First-principles data

Q: What does DFT (r2SCAN) give for Pd14SnSb (No. 123)?
A: The states at the Fermi level per eV per atom of its element (Pd 4d) is 0.75, the states at the Fermi level per eV per atom of its element (Sn 5s) is 0.11, the states at the Fermi level per eV per atom of its element (Sn 5p) is 0.23, the states at the Fermi level per eV per atom of its element (Sb 5s) is 0.14 and the states at the Fermi level per eV per atom of its element (Sb 5p) is 0.30.

Task: estimate the hybrid DFT (HSE06) result for RbTa(PO4)2 (No. 147).
Answer: calculated band gap 5.38 eV

Task: estimate the DFT (r2SCAN) result for Tl2TiF6 (No. 164).
Answer: distance to the next valence band 0.00 eV

Task: estimate the DFT (r2SCAN) result for Ba3AgNb2O9 (No. 12).
Answer: energy above hull 24 meV/atom, cohesive energy 5.94 eV/atom and density 6.48 g/cm³

Q: What does hybrid DFT (HSE06) give for Sr2CrO3Cl (No. 129)?
A: The calculated least direct gap is 3.92 eV.

Q: What does DFT (r2SCAN) give for SrMg4Ge3 (No. 123)?
A: The formation energy is -0.46 eV/atom.

Q: What does r²SCAN+rVV10 shifted to the HSE06 gap give for NpBr2Cl2 (No. 65)?
A: The refractive index at long wavelengths is 1.95, the electronic permittivity is 3.79, the refractive index at 589 nm is 2.03, the birefringence at long wavelengths is 0.326, the birefringence at 589 nm is 0.391 and the onset of direct absorption at 1 per μm is 2.93 eV.

Q: What does DFT (r2SCAN) give for Ba2In2Ge2As (No. 12)?
A: The band centre from the Fermi level (filled shells, Ge 4s) is -7.80 eV, the electrons per atom (filled shells, Ge 4p) is 3.0, the band centre from the Fermi level (filled shells, Ge 4p) is -2.33 eV, the electrons per atom (filled shells, As 4s) is 1.6, the band centre from the Fermi level (filled shells, As 4s) is -9.97 eV and the electrons per atom (filled shells, As 4p) is 4.4.

Task: estimate the hybrid DFT (HSE06) result for Sr2CoReO6 (No. 14).
Answer: calculated least direct gap 1.03 eV

Task: estimate the DFT (r2SCAN) result for Y5Ir2Au (No. 140).
Answer: formation energy -0.81 eV/atom

Q: What does r²SCAN+U give for Li2CoGaF8 (No. 65)?
A: The formation energy is -2.77 eV/atom.

Q: What does r²SCAN+rVV10 give for Y6GeSb3Se2 (No. 12)?
A: The volume is 26.9 Å³/atom.

Q: What does DFT (r2SCAN) give for Zr2Ta2C3 (No. 12)?
A: The volume is 13.7 Å³/atom.

Q: What does r²SCAN+rVV10 give for Sr2AuSb2 (C2/m)?
A: The electrons per atom (filled shells, Au 5d) is 9.8, the band centre from the Fermi level (filled shells, Au 5d) is -5.39 eV, the electrons per atom (filled shells, Sb 5s) is 1.8, the band centre from the Fermi level (filled shells, Sb 5s) is -9.65 eV, the electrons per atom (filled shells, Sb 5p) is 4.4 and the band centre from the Fermi level (filled shells, Sb 5p) is -2.70 eV.

Task: estimate the r²SCAN+rVV10 result for C7H10Cl3NO4 (No. 144).
Answer: electron density of states mass 12 m_e, effective density of conduction states at 300 K 1e+21 per cm³, distance to the next conduction band 0.00 eV, hole mass 42 m_e, hole density of states mass 17 m_e and effective density of valence states at 300 K 1.7e+21 per cm³

Task: estimate the DFT (r2SCAN) result for Mg3PtSn (No. 12).
Answer: absorption of a small sphere in water (400 to 700 nm) 14 μm²/μm³ and absorption of a small sphere in water (700 to 1350 nm) 5.5 μm²/μm³